When Au₅In (space group P-62m) is calculated with DFT-PBEsol, the average DOS within approximately ±0.2 eV of the Fermi level is 0.302 states/eV per atom, the isotropically averaged Drude plasma energy is 7.676 eV, the Drude plasma frequency for light polarized in the basal plane is 7.177 eV, the intraband plasma frequency ω_p (E ∥ c) is 8.587 eV, the product of resistivity and electron mean free path, averaged over directions is 10.05 10⁻¹⁶ Ω m² and the ρ_0λ within the basal plane is 11.12 10⁻¹⁶ Ω m². When SrCdCu₂As₂ (space group P-3m1) is calculated with optB86b-vdW+U, the average DOS within approximately ±0.2 eV of the Fermi level is 0.132 states/eV per atom.